| Crystal | Space group | System | Method | Result |
|---|---|---|---|---|
| Sc<sub>2</sub>SbSe | #12 | - | LDA | volume 21.4 Å³/atom |
| La<sub>2</sub>AgCu<sub>3</sub>Al<sub>4</sub> | #115 | gold dopant on a silver site (AuAg), 1 in 4 | r2SCAN+SOC | density of states within about 0.4 eV of the Fermi level 0.587 states/eV per atom |
| NbMoB<sub>2</sub> | #38 | vanadium dopant on a niobium site, 1 in 7 | PBEsol | substitution energy 0.08 eV |
| Nb<sub>4</sub>NiInC<sub>2</sub> | #187 | neutral interstitial oxygen (O<sub>i</sub>), 32-atom cell | LDA | density of states within about 0.4 eV of the Fermi level 0.528 states/eV per atom |